* GaAs, Vac_Ga-Sn_Ga associate, charge 0, spin 1, about Cs symmetry, nucleus: As with 4 Ga at 2.45 to 2.48 Å, 4.1 Å from the atom with the most spin, mean of 2 alike: PBEsol on HSE06 geometries (remark: probably depends on the cell's size) quadrupole coupling eQVzz/h of ⁷⁵As 10.0 MHz, net spin on the atom (in its Voronoi cell) 0.043 electrons
* GaN, Ca_Ga-As_N associate, charge 0, spin 1/2, about C3v symmetry, nucleus: As with 3 Ga at 2.28 Å and 1 Ca at 2.63 Å, part of the defect and with the most spin: DD-PBE0 on HSE06 geometries quadrupole coupling eQVzz/h of ⁷⁵As 229 MHz, net spin on the atom (in its Voronoi cell) 0.586 electrons